HfSn$_3$O$_8$ (Pmmm, #47) by r2SCAN meta-GGA -> enthalpy of formation -2.34 eV per atom
CaAu$_2$Te$_2$ (I4$_1$/amd, #141) by r2SCAN+rVV10 -> enthalpy of formation -0.66 eV per atom